formula & functional & shortest bond from adsorbate C to surface Rh [Å] & longest C-H bond length within the adsorbate [Å] & C-C bond length within the adsorbate [Å] \\
\hline
CH2CCH adsorbed on Rh(100) & rev-vdW-DF2 & 2.04 & 1.10 & 1.42 \\